Calculated properties

With rev-vdW-DF2, we obtain for the reaction Ti(CH3CH(CH3)O)2(NH2)* → Ti(CH3CH(CH3)O)2* + NH2* on N/Ti-terminated TiN(100) a Ti-N distance in the transition state (breaking bond) of 2.99 Å, a magnitude of the transition state's imaginary frequency (rigid slab) of 213 cm-1, a net Bader charge on the adsorbate in the transition state of -0.54 e and a zero-point correction to the forward barrier of -0.02 eV.